1. amorphous InGaZnO4 of low density (5.53 g/cm³), O atom (neighbours Zn at 1.88 Å (which has 2 O), Zn at 1.89 Å (4 O), In at 2.14 Å (5 O); 3.3 Å from the defect) at an O vacancy (charge 0; the missing O was bonded to 2 In, 1 Ga and 1 Zn; nearest metals Zn at 1.5 Å, Ga at 1.6 Å, In at 2.3 Å, In at 2.6 Å and Zn at 3.8 Å): r2SCAN ΔSCF (remark: not checked against measurements; a learned potential made the glass) XPS chemical shift ΔEb of the O 1s level relative to its mean in the defect-free film -0.42 eV